r2SCAN+rVV10 predicts that the reaction SnCl2* + F* + SiCl4(g) → SnCl3* + SiFCl3(g) at a top Sn atom (originally bonded to 6 F) on (001) surface of SnF$_4$ (A = 1.65 nm² per surface cell) (remark: not checked against measurements; a state may be metastable) has an energy of reaction for ligand uptake of -0.09 eV.